Computed values

Crystal; Space group; Case; Method; Remark; Result
L12 Cu3Ag; -; +2% (001) biaxial strain; r2SCAN meta-GGA; -; lowest Γ-point phonon frequency excluding acoustic modes (imaginary reported as negative) 114.6 cm^-1
Pb8Cd2S5Te5; Cm; -2% uniaxial strain along [100]; HSE06@PBE; -; calculated E_g 1.10 eV
Ca1 Cd2 P2; P-3m1; -2% (0001) biaxial strain; GLLB-SC; -; conduction-band effective mass 0.17 m0
Si1 Ti1 V1; F-43m; -; DFT (PBE); -; volume per atom 18.0 Å³/atom
disilicon dinitride oxide; Cmc21; uniaxially strained by -1.2% along [100]; DFT-LDA; -; "strain energy per atom 1.532 meV/atom; uniaxial stress (tension positive) -3.250 GPa"
As1 Cd2 I1; -; free-standing 2D crystal, lattice fixed to that of Cd2AsBr; DFT (PBE); without LO-TO splitting; top zone-centre optical mode 209 cm^-1
Sb1 Sc1 Se2 Te1; R3m; -; DFT (PBEsol); doubtful: it includes the strain energy of another functional's geometry; formation energy from the elements -0.80 eV atom⁻¹
Nb2AlC MAX phase; P63/mmc; -; r2SCAN meta-GGA; -; volume per atom 14.5 Å³/atom